Simulation summary

At the r2SCAN+rVV10 level, trigonal Y2S in P-3m1 shows an average Bader volume of Y of 25.0 Å^3 and an average Bader volume of S of 26.7 Å^3. According to r2SCAN, monoclinic Ba8PtIn2 in C2/m has an average Bader volume of Ba of 37.9 Å^3, an average Bader volume of Pt of 50.8 Å^3 and an average Bader volume of In of 62.9 Å^3. At the r2SCAN level, orthorhombic Ba6MgAg2 in Immm shows an average Bader volume of Ba of 42.3 Å^3, an average Bader volume of Mg of 64.6 Å^3 and an average Bader volume of Ag of 44.9 Å^3. According to r2SCAN, orthorhombic Sc5Cu2Al4 in Pbam has an average Bader volume of Sc of 12.1 Å^3, an average Bader volume of Cu of 22.0 Å^3 and an average Bader volume of Al of 23.9 Å^3. According to r2SCAN, monoclinic PdAu2Ga4 in C2/m has an average Bader volume of Pd of 18.9 Å^3, an average Bader volume of Au of 21.9 Å^3 and an average Bader volume of Ga of 15.3 Å^3. At the r2SCAN level, orthorhombic LaAl in Pbcm shows an average Bader volume of La of 26.1 Å^3 and an average Bader volume of Al of 27.3 Å^3. At the r2SCAN+U level, tetragonal Li2MnTiO4 in I-4m2 shows an average Bader volume of Li of 3.0 Å^3, an average Bader volume of Mn of 9.4 Å^3, an average Bader volume of Ti of 6.9 Å^3 and an average Bader volume of O of 13.6 Å^3. According to r2SCAN, tetragonal Sc2ZrTiO in P4/mmm has an average Bader volume of Sc of 13.6 Å^3, an average Bader volume of Zr of 23.4 Å^3, an average Bader volume of Ti of 26.4 Å^3 and an average Bader volume of O of 11.3 Å^3. According to r2SCAN, NiPdAuIn in Pmmm has an average Bader volume of Ni of 12.4 Å^3, an average Bader volume of Pd of 16.3 Å^3, an average Bader volume of Au of 18.9 Å^3 and an average Bader volume of In of 14.6 Å^3. According to r2SCAN, Mg3Pd2Ga3 in Cmcm has an average Bader volume of Mg of 6.7 Å^3, an average Bader volume of Pd of 26.9 Å^3 and an average Bader volume of Ga of 22.7 Å^3. At the r2SCAN+rVV10 level, rhombohedral Na3PbCl6 in R-3 shows an average Bader volume of Na of 9.7 Å^3, an average Bader volume of Pb of 20.5 Å^3 and an average Bader volume of Cl of 35.1 Å^3. At the r2SCAN+U level, monoclinic Cs3Pu(PO4)2 in C2/m shows an average Bader volume of Cs of 33.2 Å^3, an average Bader volume of Pu of 18.8 Å^3, an average Bader volume of P of 2.8 Å^3 and an average Bader volume of O of 16.9 Å^3. At the r2SCAN level, orthorhombic MnFeCoGa in Pmmm shows an average Bader volume of Mn of 11.3 Å^3, an average Bader volume of Fe of 12.1 Å^3, an average Bader volume of Co of 12.6 Å^3 and an average Bader volume of Ga of 13.6 Å^3. At the r2SCAN level, tetragonal LaCuAuSn2 in P4/nmm shows an average Bader volume of La of 23.8 Å^3, an average Bader volume of Cu of 17.3 Å^3, an average Bader volume of Au of 24.6 Å^3 and an average Bader volume of Sn of 24.1 Å^3. At the r2SCAN level, tetragonal La5Mg4Al in P4/mmm shows an average Bader volume of La of 31.2 Å^3, an average Bader volume of Mg of 29.6 Å^3 and an average Bader volume of Al of 33.6 Å^3. According to r2SCAN+rVV10, monoclinic PuBr2Cl4 in C2/m has an average Bader volume of Pu of 18.4 Å^3, an average Bader volume of Br of 35.9 Å^3 and an average Bader volume of Cl of 30.8 Å^3.